When InCo$_{3}$C (Pm-3m) is calculated with HSE12s, the computed electronic band gap is 0.00 eV.